Simulation summary

Q: What does r2SCAN+rVV10 give for half-Heusler LiMgBi (F-43m)?
A: The decomposition energy (negative if stable) is -78 meV per atom.

Task: estimate the DFT (r2SCAN) result for V2O3 (Ibca).
Answer: site magnetic moment (max.) 1.58 μ_B, magnetization 0.91 T, magnitude of the spin polarization at the Fermi level 100 % and magnetic energy difference ΔE = E_other − EFM (lowest-energy other order) 9 meV per magnetic atom
As measured, V2O3 (monoclinic, C2/c) has an ordered moment of 1.2 μB (for V, neutron diffraction).

Task: estimate the DFT (r2SCAN) result for CoAg4O4 (P42/nmc, tetragonal).
Answer: formation energy from the elements -0.27 eV per atom

Q: What does r2SCAN+rVV10 give for PdS2O7 (P21, monoclinic)?
A: The volume per atom is 13.6 A^3/atom.

Q: What does DFT-PBE give for MnAu2 (Cmmm)?
A: The formation energy from the elements is 0.01 eV per atom.

Q: What does r2SCAN+U give for CuNiF5 (C2)?
A: The calculated energy gap is 0.73 eV.

Q: What does r2SCAN+D4 give for HClO (Cc, monoclinic)?
A: The net magnetic moment μ is 0.00 μB per atom.

Task: estimate the r2SCAN+U result for Mn3F10 (P-1, triclinic).
Answer: net magnetic moment μ 0.85 μB per atom

Task: estimate the G₀W₀@r2SCAN result for AlInSb2 (I-42d, tetragonal) (start: r²SCAN).
Answer: lowest direct QP gap from one-shot GW starting from r2SCAN 1.42 eV and difference between the direct and fundamental band gaps (G0W0 from r2SCAN) 0.00 eV

Task: estimate the DD-r2SCANH with spin-orbit coupling result for BaCuGa3N4 (Cm).
Answer: DD-r2SCANH minimum direct gap minus fundamental gap 0.04 eV

Q: What does r2SCAN+U give for TiRb3F6 (I4/mmm, tetragonal)?
A: The ρ is 3.60 g/cm^3 and the decomposition energy (negative if stable) is 23 meV per atom.

Q: What does DFT-PBE give for BaZrCl6 (R-3)?
A: The volume per atom is 33.1 A^3/atom.